formula & symmetry & case & theory & result \\
\hline
LaFeMnSi$_2$ & I$\bar{4}$m2, #119 & - & PBEsol+DMFT & maximum long-time d-shell magnetic moment in the paramagnetic phase 2.526 μB; max. d-shell μ$_{inst}$ 2.973 μB \\
diiron phosphide & I4/mcm, #140 & - & PBEsol+DMFT & maximum long-time d-shell magnetic moment in the paramagnetic phase 0.975 μB; max. d-shell μ$_{inst}$ 1.944 μB; mass enhancement m*/m 2.514 \\
vanadium ditelluride & P$\bar{3}$m1, #164 & lattice fixed to that of SnTe$_2$ & PBEsol+DMFT & maximum long-time d-shell magnetic moment in the paramagnetic phase 2.390 μB; max. d-shell μ$_{inst}$ 2.733 μB \\
CrGaS$_3$ & Cmc2$_1$, #36 & - & PBEsol+DMFT & maximum long-time d-shell magnetic moment in the paramagnetic phase 3.120 μB; max. d-shell μ$_{inst}$ 3.325 μB \\
NiCr2SnO6 & R3 & - & PBEsol+DMFT & maximum long-time d-shell magnetic moment in the paramagnetic phase 2.932 μB; max. d-shell μ$_{inst}$ 3.065 μB \\
PdAuCuSn & P$\bar{1}$, #2 & - & PBEsol+DMFT & maximum long-time d-shell magnetic moment in the paramagnetic phase 0.014 μB; max. d-shell μ$_{inst}$ 0.653 μB; mass enhancement m*/m 1.008 \\
TaTiC$_2$ & P4/mmm, #123 & - & PBEsol+DMFT & maximum long-time d-shell magnetic moment in the paramagnetic phase 0.043 μB; max. d-shell μ$_{inst}$ 1.500 μB; mass enhancement m*/m 1.041 \\
Sc$_3$Pd$_2$Au & P4/mmm, #123 & - & PBEsol+DMFT & maximum long-time d-shell magnetic moment in the paramagnetic phase 0.000 μB; max. d-shell μ$_{inst}$ 0.736 μB; mass enhancement m*/m 1.004 \\
delafossite CuAlO2 & R-3m & +1% biaxial strain in the (10-10) plane & PBEsol+DMFT & maximum long-time d-shell magnetic moment in the paramagnetic phase 0.005 μB; max. d-shell μ$_{inst}$ 0.357 μB \\
Ti$_2$ZrMoC$_4$ & Pmmm, #47 & - & PBEsol+DMFT & maximum long-time d-shell magnetic moment in the paramagnetic phase 0.081 μB; max. d-shell μ$_{inst}$ 1.723 μB; mass enhancement m*/m 1.064 \\
MoSe2 & Pnnm & - & PBEsol+DMFT & maximum long-time d-shell magnetic moment in the paramagnetic phase 0.222 μB; max. d-shell μ$_{inst}$ 1.794 μB; mass enhancement m*/m 1.196 \\
Hf$_2$MoIn & Cmmm, #65 & - & PBEsol+DMFT & maximum long-time d-shell magnetic moment in the paramagnetic phase 0.115 μB; max. d-shell μ$_{inst}$ 1.680 μB; mass enhancement m*/m 1.045 \\